Simulation summary

At the r²SCAN level, the (110) surface plane of Rb$_3$OI (space group Pm$\bar{3}$m) shows a surface energy per unit area of 0.25 J/m^2. According to r²SCAN, Cr$_2$Ru$_3$Al (space group P$\bar{3}$m1) has a net magnetic moment μ of 0.00 μ_B/atom.